DFT results

Crystal  Symmetry  Case  Theory  Result  measured
rock-salt germanium carbide  Fm3̄m  -  PET-MAD-S 1.6 (machine-learned potential)  polycrystalline shear modulus in the Voigt-Reuss-Hill approximation 139.4 GPa; polycrystalline Young's modulus (Hill) 318.3 GPa; stiffness matrix element C11 256.5 GPa; stiffness matrix element C12 93.71 GPa; stiffness matrix element C44 200.0 GPa  -
Ge₃Si  C2/m  -  GFN1-xTB (tight binding)  mean atomic volume 24 Å³/atom  -
Al₂Ga₂InP₅  Imm2  (010) in-plane biaxial strain of -1.2%  DFT-LDA  unit-cell parameter a 3.840 angstrom; b-axis lattice constant 3.923 angstrom; c-axis length 27.20 angstrom; ρ_calc 3.754 g cm⁻³; mean NN distance 2.352 angstrom; minimum distance from Al to its nearest neighbors 2.342 angstrom  -
Hf3Ge2  P4/mbm  -  r2SCAN meta-GGA  unit-cell parameter a 7.103 angstrom; c-axis length 3.698 angstrom; ρ_calc 12.12 g cm⁻³; mean NN distance 2.698 angstrom  a = 7.06, c = 3.72 Å (U3Si2 type)